Computed values

- trigonal GeSn2 (P3m1), +4.5% uniaxial strain along [0001]: PBEsol minimum optical phonon frequency ω_min at the Γ point (imaginary modes negative) 24.64 cm^-1
- triclinic CoRhIn2O8 (P-1): r²SCAN volume 11.1 Å³/atom
- hexagonal Pb3SrTa2O9 (P63/m): r²SCAN mh* (harmonic average over directions) 1.044 m₀, maximum phonon frequency at Γ (simulation cell) 809.1 cm^-1
- tetragonal ZrPtPdZn (I-4m2): PET-OMat-S (machine-learned potential) G_Hill 32.24 GPa, Young's modulus (Voigt–Reuss–Hill average) 90.34 GPa, elastic tensor component C11 156.1 GPa, elastic tensor component C12 145.9 GPa, elastic tensor component C13 141.5 GPa, elastic tensor component C33 216.8 GPa
- tetragonal V3W2Al (P4/mmm): BEEF-vdW volume 14.6 Å³/atom
- tetragonal In2SbSe (P4/mmm): MS-B86bl formation energy per atom -0.21 eV atom⁻¹
- tetragonal BaZn3 (P4/mmm): PBEsol (remark: without LO-TO splitting) highest optical phonon frequency at Γ 157 cm^-1
- tetragonal MnNi5 (P4/mmm): PBEsol (remark: not the ground state) formation energy per atom 0.01 eV atom⁻¹